## MgLaLuO4 (No. 39), external pressure of 6 GPa
HSE06@PBE results
calculated band gap: 5.8 eV